1. orthorhombic Ca6TeS4 in Cmcm: r²SCAN+rVV10 shortest Ca–S distance 2.75 angstrom, shortest Ca–Te distance 3.14 angstrom
2. La4CoIn12 in Im-3m: r2SCAN meta-GGA shortest Co–In distance 2.61 angstrom, closest In–In contact distance 3.22 angstrom, shortest La–In distance 3.37 angstrom
3. monoclinic Tl2BiScS4 in P2/m: r²SCAN+rVV10 shortest Sc–S distance 2.62 angstrom, shortest Bi–S distance 2.79 angstrom, shortest Tl–S distance 3.11 angstrom
4. trigonal BaPtIrO6 in P312: r2SCAN meta-GGA shortest Ir–O distance 1.94 angstrom, shortest Pt–O distance 2.00 angstrom, shortest Ba–O distance 2.67 angstrom
5. BaAu2SnGe in P4/nmm: r2SCAN meta-GGA shortest Au–Ge distance 2.66 angstrom, shortest Au–Sn distance 2.78 angstrom, shortest Ba–Ge distance 3.55 angstrom
6. orthorhombic LaSc2Mg in Immm: r2SCAN meta-GGA shortest Sc–Mg distance 3.08 angstrom, shortest La–Mg distance 3.32 angstrom
7. Pa3Pd2Si4 in C2/m: r2SCAN meta-GGA closest Si–Si contact distance 2.33 angstrom, shortest Pd–Si distance 2.39 angstrom, shortest Pa–Si distance 2.97 angstrom
8. Hf5SnSb2 in I4/mcm: r2SCAN meta-GGA closest Hf–Hf contact distance 2.83 angstrom, closest Sn–Sn contact distance 2.83 angstrom, shortest Hf–Sb distance 2.92 angstrom
9. triclinic C14H13AgF6N5P in P-1: r²SCAN+rVV10 shortest C–H distance 1.08 angstrom, shortest C–N distance 1.16 angstrom, closest C–C contact distance 1.38 angstrom, shortest P–F distance 1.61 angstrom, shortest Ag–N distance 2.15 angstrom
10. cubic SrCaHfSnO6 in F-43m: r2SCAN meta-GGA shortest Sn–O distance 2.02 angstrom, shortest Hf–O distance 2.04 angstrom, shortest Ca–O distance 2.88 angstrom, shortest Sr–O distance 2.88 angstrom
11. orthorhombic Ba3GeP4 in Pnma: r²SCAN+rVV10 shortest Ge–P distance 2.27 angstrom, closest P–P contact distance 2.27 angstrom, shortest Ba–P distance 3.08 angstrom
12. monoclinic RbKFe2I8 in C2/m: r²SCAN+U+rVV10 shortest Fe–I distance 2.54 angstrom, shortest K–I distance 3.52 angstrom, shortest Rb–I distance 3.66 angstrom
13. orthorhombic V2CuGa in Pmmm: r2SCAN meta-GGA closest V–V contact distance 2.51 angstrom, shortest Cu–Ga distance 2.54 angstrom
14. hexagonal Y2MgN in P63/mmc: r2SCAN meta-GGA shortest Y–N distance 2.41 angstrom, closest Mg–Mg contact distance 3.48 angstrom
15. orthorhombic IrPtGe2 in Pmc21: r2SCAN meta-GGA shortest Ir–Ge distance 2.47 angstrom, shortest Pt–Ge distance 2.47 angstrom
16. orthorhombic Fe2C in Pbcn: r2SCAN meta-GGA shortest Fe–C distance 1.92 angstrom
17. monoclinic Cs2Cu2USe4 in C2/m: r²SCAN+rVV10 shortest Cu–Se distance 2.44 angstrom, shortest U–Se distance 2.82 angstrom, shortest Cs–Se distance 3.53 angstrom
18. C16H12Cl2F2N2 in P21/c: r²SCAN+rVV10 shortest C–H distance 1.08 angstrom, shortest C–N distance 1.27 angstrom, shortest C–F distance 1.34 angstrom, closest C–C contact distance 1.39 angstrom, shortest C–Cl distance 1.72 angstrom
19. orthorhombic BaSrAuGe3 in Fmmm: r2SCAN meta-GGA closest Ge–Ge contact distance 2.46 angstrom, shortest Au–Ge distance 2.53 angstrom, shortest Sr–Ge distance 3.44 angstrom, shortest Ba–Ge distance 3.50 angstrom
20. ZrTi2Pd8 in C2/m: r2SCAN meta-GGA shortest Ti–Pd distance 2.61 angstrom, shortest Zr–Pd distance 2.77 angstrom
21. orthorhombic ZrPd2In2 in Pmmn: r2SCAN meta-GGA shortest Zr–Pd distance 2.74 angstrom, shortest Pd–In distance 2.75 angstrom
22. tetragonal Ba2Pd3Ga4Ge in P-4m2: r2SCAN meta-GGA shortest Pd–Ga distance 2.59 angstrom, shortest Ga–Ge distance 2.65 angstrom, shortest Ba–Ga distance 3.42 angstrom
23. C18H28N4O2S2Si in P-1: r²SCAN+rVV10 shortest H–C distance 1.08 angstrom, shortest N–C distance 1.18 angstrom, shortest C–O distance 1.31 angstrom, shortest C–S distance 1.60 angstrom, shortest Si–O distance 1.75 angstrom
24. orthorhombic gersdorffite (NiAsS): r2SCAN meta-GGA shortest As–S distance 2.28 angstrom, shortest Ni–S distance 2.34 angstrom